| Crystal | Space group | System | Method | Remark | Result |
|---|---|---|---|---|---|
| Σ77 (8-23)[11-2] symmetric tilt grain boundary in diamond-cubic Si | - | - | HSE | from thin grains and few k-points, so it can be tenths of an eV off | theoretical energy gap 1.58 eV; highest occupied state energy referenced to the bulk valence-band maximum -0.13 eV; E_LUL − E_CBM,bulk 0.31 eV |
| InP | F-43m | under a constant hydrostatic pressure of 8 GPa, in shear on (111) along [11-2], other stresses relaxed, stress and strain counted from the hydrostatic state | HSE06 on r²SCAN geometries | on a coarse k-mesh that may miss the band edges | band gap at the r2SCAN maximum stress 0.32 eV |
| AlN | P63mc | ordered alloy with Be on 1 of 8 Al sites, wurtzite structure, neutral Al7BeN8 cell of symmetry P3m1, in shear on (10-10) along [-12-10], other stresses relaxed | HSE06 on r²SCAN geometries | on a coarse k-mesh that may miss the band edges | E_LUMO − E_HOMO at the r²SCAN σ_max (0 in case of carrier doping by the impurity) 0.00 eV |
| Ge | Fd-3m | in tension along [111], other stresses relaxed | r²SCAN | on a k-mesh that may miss the band edges | theoretical E_g at 12.5% strain in tension 0.00 eV; theoretical E_g at 15% strain in tension 0.00 eV; theoretical E_g at 17.5% strain in tension 0.00 eV; theoretical E_g at 20% strain in tension 0.00 eV; theoretical E_g at 22.5% strain in tension 0.00 eV |
| Σ17(410)[001] STGB in diamond-cubic C | - | - | HSE | from thin grains and few k-points, so it can be tenths of an eV off | theoretical energy gap 4.89 eV; highest occupied state energy referenced to the bulk valence-band maximum -0.41 eV; E_LUL − E_CBM,bulk -0.84 eV |
| HfO2 | P21/c | baddeleyite structure, axes a < b < c, β = 100°, in tension along [101], other stresses relaxed | HSE06 on r²SCAN geometries | on a coarse k-mesh that may miss the band edges | band gap at the r2SCAN maximum stress 6.21 eV |
| GaAs | F-43m | in uniaxial strain normal to (100), lateral lattice held | HSE06 on r²SCAN geometries | on a coarse k-mesh that may miss the band edges | band gap at the r2SCAN maximum stress 0.00 eV |
| beta-Ga2O3 (-201) twin GB | - | - | HSE | from thin grains and few k-points, so it can be tenths of an eV off | theoretical energy gap 4.06 eV; highest occupied state energy referenced to the bulk valence-band maximum 0.10 eV; E_LUL − E_CBM,bulk -0.02 eV |
| Si3N4 | P63/m | β-Si3N4-type structure, in shear on (01-10) along [0001], other stresses relaxed | HSE06 on r²SCAN geometries | on a coarse k-mesh that may miss the band edges | band gap at the r2SCAN maximum stress 4.84 eV |
| rock-salt MgO Σ17 (223)[1-10] symmetric tilt grain boundary | - | - | HSE | from thin grains and few k-points, so it can be tenths of an eV off; the two grains' band edges are offset, which narrows the gap | theoretical energy gap 5.12 eV; highest occupied state energy referenced to the bulk valence-band maximum 0.36 eV; E_LUL − E_CBM,bulk -1.03 eV |
| Al2O3 | R-3c | brittle cleavage parallel to the (11-20) crystallographic plane, corundum-type structure, cut between atomic planes 0.54 Å apart, with O outermost on both sides | r²SCAN | on a k-mesh that may miss the band edges | theoretical band gap at a rigid opening of 0.15 Å 6.78 eV; theoretical band gap at a rigid opening of 0.3 Å 6.21 eV; theoretical band gap at a rigid opening of 0.45 Å 5.64 eV; theoretical band gap at a rigid opening of 0.6 Å 5.08 eV; theoretical band gap at a rigid opening of 0.8 Å 4.42 eV; theoretical band gap at a rigid opening of 1.05 Å 3.76 eV |
| SiO2 | P3121 | α-quartz structure, in shear on (01-11) along [-12-1-3], other stresses relaxed | HSE06 on r²SCAN geometries | the indices depend on the axes' setting, which may be turned 180° about c from the usual one; on a coarse k-mesh that may miss the band edges | band gap at the r2SCAN maximum stress 6.10 eV |